At the DFT-PBEsol level, a slab cut parallel to the (100) plane of BaCoSi2 (about 10 Å thick (on the ordered crystal's own axes), with Sr for the outermost Ba) shows a theoretical band gap of 0.00 eV.
According to rVV10, monoclinic Nb2TeSeS2 in Pm, #6 has a density of states within about 0.4 eV of the Fermi level of 0.755 states/eV per atom and an energy of mixing from NbSeS and NbTeS in the R3m structure of -7.619 meV/atom.
According to hybrid DFT (HSE06), Sr2ZrSnO6 in P21/c has a formation energy of -2.86 eV per atom.
As measured, PuBi (Fm-3m) has a formation enthalpy of -117 kJ/mol (298 K). According to DFT (r2SCAN), rocksalt PuBi (remark: not the ground state) has a formation energy of -0.79 eV per atom.